SiHI2* on Co/Si-terminated CoSi(100) precovered with 20.5 Co*/nm², 1.17 nm² cell by optB88-vdW//rev-vdW-DF2 (remark: the same calculation in rev-vdW-DF2 missed its lab check on clean surfaces; an adsorbed state may be short-lived) => reaction energy to form it from the gases HI, SiH4 and H2 -3.82 eV, change in adsorption energy relative to the clean surface (positive = weaker binding) -0.16 eV